clean Mo(211) surface, recoil ejection of Mo from the surface, primary knock-on atom: outermost Mo with 8 Mo–Mo bonds to the surface, 7.444 eV along the outward normal, 0.97 nm² simulation cell, 0 K, one trajectory by r²SCAN molecular dynamics => peak retarding force on the recoiling molybdenum atom 3.93 eV/Å, outward normal displacement of Mo at peak force 0.56 Å, polar ejection angle θ as the Mo clears the surface 1 deg, in-plane Ek of the Mo recoil as it escapes the surface 0.00 eV, slab kinetic energy as the Mo atom clears the surface 0.18 eV, maximum atomic displacement in the slab as the Mo atom clears the surface 0.17 Å